First-principles data

At the HISS+SOC level, Z-phase TaCrN (P4/nmm) shows an electronic density of states near the Fermi level (within about 0.2 eV) of 0.267 states/eV per atom.